Within r2SCAN+rVV10, perovskite CaTiO₃:Nd,Al (3 Nd_Ca + 3 Al_Ti per 8 f.u.) (SQS, no configurational averaging, zero stress, space group: P1) (remark: not checked against measurements) is found to have a mean Al–X distance (X = bonded atom) of 1.908 Å, a d_min of Al bonds of 1.882 Å, an ECN of Al of 6, a maximum deviation of aluminum from its ideal crystallographic position of 0.04 Å and a maximum deviation of oxygen from its ideal crystallographic position of 0.52 Å.